1. Sn2CrHf6 in P-62m, +3.6% biaxial strain parallel to (10-10), zero out-of-plane strain: PBEsol DOS within ~0.2 eV of EF 0.833 states/eV per atom, strain energy per atom 36.20 meV per atom, avg. in-plane stress (+ = tension) 7.545 GPa
2. AgPt6Zr in P4/mmm, (001) biaxial strain, ε = +2.4%: N12-SX DOS within ~0.2 eV of EF 0.646 states/eV per atom
3. Bi2Mn6P in P-62m, ferromagnetic: optB88-vdW DOS within ~0.2 eV of EF 0.654 states/eV per atom, spin polarisation in the vicinity of the Fermi level -40.30 %, largest local spin magnetic moment μ_spin 2.912 Bohr magnetons
4. InB2NSb2 in P3m1, fixed GaB2NSb2 cell: LDA DOS within ~0.2 eV of EF 0.069 states/eV per atom
5. SrNa4CS in P-6m2: r2SCAN DOS within ~0.2 eV of EF 0.192 states/eV per atom
6. Mn3CrV2 in R-3m, fixed Mo2CrMn3 cell: HSE12s DOS within ~0.2 eV of EF 0.568 states/eV per atom
7. NiPtF2 in R-3m, (0001) biaxial strain, ε = +3.6%: rev-vdW-DF2 DOS within ~0.2 eV of EF 0.898 states/eV per atom, ⟨vF⟩ 2.227 10⁵ m/s, spin polarisation in the vicinity of the Fermi level -7.50 %, largest local spin magnetic moment μ_spin 1.613 Bohr magnetons, strain energy per atom 20.54 meV per atom, avg. in-plane stress (+ = tension) 6.171 GPa
8. PdTa3 in Pm-3n: r²SCAN+rVV10 DOS within ~0.2 eV of EF 0.991 states/eV per atom
9. ZrTi2Se2Te4 in P3m1: r²SCAN+rVV10 DOS within ~0.2 eV of EF 0.485 states/eV per atom
10. Ni6CuGe in P-6m2, +2% uniaxial strain along [1-100]: PBEsol DOS within ~0.2 eV of EF 1.257 states/eV per atom, spin polarisation in the vicinity of the Fermi level -43.38 %, largest local spin magnetic moment μ_spin 0.264 Bohr magnetons, strain energy per atom 2.631 meV per atom, uniaxial tensile stress (negative in compression) 3.913 GPa
11. Ba4AsS3 in Pm-3m, (111) biaxial strain, ε = +3.6%: TASK DOS within ~0.2 eV of EF 0.584 states/eV per atom
12. CuCoNiW in F-43m, fixed WRhCoCu cell: HSE06 (remark: doubtful) DOS within ~0.2 eV of EF 0.183 states/eV per atom, largest local spin magnetic moment μ_spin 1.878 Bohr magnetons